Calculated properties

Sn at the Σ17 (530)[001] symmetric tilt boundary in bcc Mo (one solute atom per 0.87 nm²) was studied in RPBE (remark: the same calculation in r2SCAN missed its lab check), where its segregation energy at the most stable site, relative to a substitutional site in bulk Mo (negative = favorable segregation) equals -0.78 eV.